{"compound": "unmodified platinum (111)", "system": "ordered monolayer of the phosphonic acid C11H26NO3P (R-PO(OH)2 → RPO3H* + ½ H2, R = 11-aminoundecyl), Γ = 4.28 molecules nm⁻², 2/cell", "method": "rev-vdW-DF2", "tail gauche bond count [per cell]": 0, "average number of bonds to the surface [per molecule]": 2, "bond length ⟨r(O_mol–Pt_surf)⟩ [Å]": 2.16}
{"compound": "pristine GaN(10-10)", "system": "ordered monolayer of the carboxylic acid C5H10O2 (R-COOH → RCOO* + H*, R = butyl, H* on a surface anion), Γ = 3.04 molecules nm⁻², 1/cell", "method": "rev-vdW-DF2", "tail gauche bond count [per cell]": 0, "average number of bonds to the surface [per molecule]": 2, "bond length ⟨r(O_mol–Ga_surf)⟩ [Å]": 1.98}